DFT results

* low-density a-InGaZnO4 (ρ = 5.53 g/cm³), O atom (bonded to 1 In and 3 Zn; 3.40 Å from the defect) at an O vacancy (charge 0; the missing O was bonded to 2 In and 1 Zn; nearest metals In at 1.6 Å, In at 1.9 Å, Zn at 3.4 Å, Zn at 3.4 Å and Zn at 3.5 Å): DFT (r2SCAN) (remark: such values missed their lab check; a learned potential made the glass) quadrupole coupling C_Q of ¹⁷O 3.01 MHz, field-gradient asymmetry η 0.67
* wurtzite AlN with Lu on 16.7% of the cation sites, (0001) film at +1% biaxial strain, one quasi-random Al40Lu8N48 cell: DFT-PBEsol (remark: not checked against measurements) lattice constant a 3.246 Å, lattice constant c 5.002 Å
* Cu adatom on free-standing single-layer hexagonal BN with a four-atom vacancy (one N plus its three nearest neighbours) whose 6 rim atoms are singly H-terminated: RPBE on r2SCAN+rVV10 geometries (remark: not checked against measurements) barrier to pass through the sheet from where it lands 0.74 eV
* AlN, C at an interstitial site (C_i), +4 charge state, C_3v configuration: DFT (r2SCAN) mean distance from C to 3 N neighbours (for the defect's C) 1.382 Å, net spin moment 0 μB
* 4H-SiC [P63mc], F on C's site next to a vacancy of C, 4H polytype, charge 0, spin 1/2, on the quasi-cubic site of C and the quasi-cubic site of C, about C1 symmetry, nucleus: Si with 3 C at 1.83 to 1.86 Å, with the most spin: r2SCAN on HSE06 geometries net spin on the atom (in its Voronoi cell) 0.443 electrons
* GaN [P6_3mc], wurtzite-type, stretched along [10-10] with transverse and shear stresses relaxed to zero: DFT (r2SCAN) distance between the Ga-N neighbours that the load stretches most (at 0% tensile strain) 1.949 Å, distance between the Ga-N neighbours that the load stretches most (at 1% tensile strain) 1.956 Å, distance between the Ga-N neighbours that the load stretches most (at 2.5% tensile strain) 1.968 Å, distance between the Ga-N neighbours that the load stretches most (at 5% tensile strain) 1.991 Å, distance between the Ga-N neighbours that the load stretches most (at 7.5% tensile strain) 2.017 Å, distance between the Ga-N neighbours that the load stretches most (at 10% tensile strain) 2.050 Å
* wet-etch reaction in which aqueous OH⁻ breaks the Si-Si bond of silicon modeled as a Si(OH)2F-SiH3 cluster, 3 added explicit waters, c(etchant) = 1 mol/L, along the associative path: PBE0-D3(BJ)/SMD//B3LYP-D4 (remark: this method missed its lab check) Gibbs energy barrier at 25 °C (largest rise from the reactants or any minimum reached first) 51.3 kJ/mol, log10 of the Eyring rate per bond in s⁻¹ (25 °C, 1 mol/L of etchant) 3.8
* SiHCl3 adsorbed on Rh(111): detailed balance with unit sticking on r2SCAN+rVV10//rev-vdW-DF2 (remark: the same calculation in rev-vdW-DF2 missed its lab check on binding energies; some starts fell apart, so it may be short-lived; the slab's lower magnetic state isn't used) log10 of the desorption rate constant in s⁻¹ (200 °C) 8.2, log10 of the desorption rate constant in s⁻¹ (300 °C) 9.4, log10 of the desorption rate constant in s⁻¹ (400 °C) 10.2
* bare Cu(100), ordered monolayer of the thiol C8H18S (R-SH → RS* + ½ H2, R = octyl), 4.51 molecules per nm², 2 per cell: BEEF-vdW on rev-vdW-DF2 geometries (remark: not checked against measurements) work function of the uncoated surface 4.73 eV
* methylated amorphous SiO2 (a model of SiOCH), with 2.8 Si-CH3 and 1.4 OH per nm², benzoic acid adsorbed, 1.45 nm² cell: rev-vdW-DF2//r2SCAN+rVV10 (remark: not checked against measurements; one patch of a glass that a learned potential made; the slab may have a lower form) molecular adsorption energy (negative if bound) -0.81 eV
* hcp-Ru STGB (11-21)[1-100] with Sc solute, one impurity atom per 0.84 nm²: RPBE (remark: the same calculation in r2SCAN missed its lab check) segregation energy from a substitutional site in bulk Ru (negative if bound) (most stable site) -0.54 eV
* SiBr3N(CH3)2(a) → SiBr2N(CH3)2(a) + Br(a) on the Si-terminated (111) face of TiSi2, Strukturbericht C54: rev-vdW-DF2 Si-Br distance in the transition state (breaking bond) 2.58 Å, magnitude of the transition state's imaginary frequency (rigid slab) 53 cm-1, net Bader charge on the adsorbate in the transition state -0.31 e, zero-point correction to the forward barrier -0.06 eV